HSE06 hybrid DFT gives a neutral Li interstitial in Rb2MgMnF6 (Fm-3m) (40-atom cell) (remark: doubtful: the moment doesn't fit the electron count, so bands are partly filled on this k-mesh) a theoretical largest energy gap near the Fermi level of 5.564 eV, a theoretical HOMO-LUMO gap of 0.000 eV, a total spin moment m_s of the cell of 20.75 μB and a largest local magnetic moment (spin contribution) of 4.499 μB.